First-principles data

[GGA-PBE] FeNi3ZnAl3 [P4mm], (110) surface, 10.3 Å film: surface energy = 1.68 J/m2
[PET-OMat-S (machine-learned potential)] CrNi3 [I4/mmm], (100) surface, 6.9 Å film (remark: not the ground state): surface energy = 2.61 J/m2
[GGA-PBEsol] zirconium diselenide(100) [P2_1/c], 12.8 Å thick: surface energy = 0.51 J/m2
[optB86b-vdW] tetragonal barium peroxide(001), 6.8 Å thick (remark: doubtful: it includes the strain energy of another functional's geometry): surface energy = 0.46 J/m2
[GGA-PBEsol] hcp hafnium(10-10) [P6_3/mmc], 13.7 Å thick: surface energy = 2.06 J/m2
[GGA-PBEsol] Pd3P [Pnma], (010) surface, 3.7 Å film: surface energy = 1.59 J/m2
[PET-OMAD-S (machine-learned potential)] AlBN2(11-20) [R3m], 8.6 Å thick: surface energy = 1.26 J/m2
[MACE-MPA-0 (machine-learned potential)] RuIrO4 [P-421m], (100) surface, 4.5 Å film: surface energy = 1.53 J/m2
[PBE+D3] In3AsSb2(010) [Imm2], 6.9 Å thick: surface energy = 0.54 J/m2
[r2SCAN meta-GGA] AlB2N2P(100) [Imm2], 5.3 Å thick (remark: doubtful: it includes the strain energy of another functional's geometry): surface energy = 0.52 J/m2
[GGA-PBEsol] TiNiGe [Pnma], (001) surface, 3.5 Å film: surface energy = 2.27 J/m2
[GGA-PBEsol] MoTiP2(010) [Imm2], 4.9 Å thick: surface energy = 2.75 J/m2
[SevenNet-l3i5 (machine-learned potential)] Sn2Si3C2Ge3(11-20) [R3m], 5.6 Å thick: surface energy = 0.41 J/m2
[PBE+D3(BJ)] Al3PAs2 [P3m1], (11-20) surface, 8.0 Å film (remark: doubtful: it includes the strain energy of another functional's geometry): surface energy = 0.98 J/m2
[PET-MAD-S 1.6 (machine-learned potential)] TaW3Si8 [Cmmm], (010) surface, 7.9 Å film: surface energy = 2.11 J/m2
[DFT-LDA] Pb2MoZrHf2(001) [Immm], 22.7 Å thick (remark: doubtful: it includes the strain energy of another functional's geometry): surface energy = 0.72 J/m2